{"formula": "Y-for-Hf substitution at the (100)-plane 180° ferroelectric domain wall in o-phase (Pca2_1) HfO2", "case": "with the tetragonal pattern reversed and the polar layers in register, charge -1, defect at (0, 0, 0) of the non-polar parent's cell, one defect per 51 Å² of wall", "xc": "LDA on r2SCAN+rVV10 geometries", "remark": "not checked against measurements; uncorrected for its images' field, which can attract the wall", "E_b to the domain wall (positive if attractive) [eV]": 0.134, "defect energy offset between the two domains, magnitude [eV]": 0.001}
{"formula": "substitutional Bi on the Ba site at the 180° domain wall lying in the (100) plane of tetragonal BaTiO3", "case": "a and b constrained to SrTiO3 substrate values, total defect charge q = +1, defect at x, y, z = (0, 0, 0) in the non-polar parent phase cell, one per 65 Å² of wall area", "xc": "LDA on r2SCAN+rVV10 geometries", "remark": "not checked against measurements; the defect partly reverses its neighbours; uncorrected for its images' field, which can attract the wall", "E_b to the domain wall (positive if attractive) [eV]": 0.001, "defect energy offset between the two domains, magnitude [eV]": 0.000}
{"formula": "B in place of Al paired with Sc in place of Al at the 180° domain wall on (21-30) in wurtzite AlN", "case": "an IDB* with a kink every 2½ cells, whose step moves those kinks, charge 0, defect at (0.333, 0.667, 0) and (-0.667, -0.333, 0) of the non-polar parent's cell, one defect per 82 Å² of wall", "xc": "LDA on r2SCAN+rVV10 geometries", "remark": "not checked against measurements", "E_b to the domain wall (positive if attractive) [eV]": 0.239, "defect energy offset between the two domains, magnitude [eV]": 0.000}
{"formula": "Nb-for-Hf substitution at the (010)-plane 180° ferroelectric domain wall in o-phase (Pca2_1) HfO2", "case": "same tetragonal distortion in both domains, no polar-layer offset, q = +1, defect at nonpolar parent coordinates (0, 0, 0), 53 Å² of DW per defect", "xc": "r2SCAN on r2SCAN+rVV10 geometries", "remark": "not checked against measurements; uncorrected for its images' field, which can attract the wall", "E_b to the domain wall (positive if attractive) [eV]": 0.242, "defect energy offset between the two domains, magnitude [eV]": 0.000}
{"formula": "Fe substituting for Ti with an associated O vacancy at the (100) 180° domain wall in the tetragonal phase of PbTiO3", "case": "with a and b clamped to SrTiO3, charge +1, defect at (0.5, 0.5, 0.5) and (0, 0.5, 0.5) of the non-polar parent's cell, one defect per 65 Å² of wall", "xc": "HSE06 on r2SCAN+rVV10 geometries", "remark": "not checked against measurements; uncorrected for its images' field, which can attract the wall", "E_b to the domain wall (positive if attractive) [eV]": 0.398, "defect energy offset between the two domains, magnitude [eV]": 0.001}
{"formula": "yttrium replacing hafnium paired with a vacancy of oxygen at the 180-degree domain wall on (010) in polar orthorhombic (Pca21) Hf0.5Zr0.5O2", "case": "with the tetragonal pattern reversed and the polar layers in register, which is locally Pbca, cations ordered in planes that alternate along c, charge +1, defect at (0, 0, 0) and (0.25, -0.25, 0.25) of the non-polar parent's cell, 3-fold O site, one defect per 53 Å² of wall", "xc": "r2SCAN on r2SCAN+rVV10 geometries", "remark": "not checked against measurements; uncorrected for its images' field, which can attract the wall", "E_b to the domain wall (positive if attractive) [eV]": 0.035, "defect energy offset between the two domains, magnitude [eV]": 0.000}
{"formula": "a vacancy of Pb at the 180° domain wall on (100) in tetragonal PbTiO3", "case": "with a and b clamped to SrTiO3, charge -2, defect at (0, 0, 0) of the non-polar parent's cell, one defect per 65 Å² of wall", "xc": "HSE06 on r2SCAN+rVV10 geometries", "remark": "not checked against measurements; uncorrected for its images' field, which can attract the wall", "E_b to the domain wall (positive if attractive) [eV]": 0.215, "defect energy offset between the two domains, magnitude [eV]": 0.000}
{"formula": "a vacancy of O at the 180° domain wall on (21-30) in wurtzite ZnO", "case": "an IDB* with a kink every 2½ cells, whose step moves those kinks, charge +2, one defect per 89 Å² of wall", "xc": "HSE06 on r2SCAN+rVV10 geometries", "remark": "not checked against measurements; uncorrected for its images' field, which can attract the wall", "E_b to the domain wall (positive if attractive) [eV]": 0.228, "defect energy offset between the two domains, magnitude [eV]": 0.000}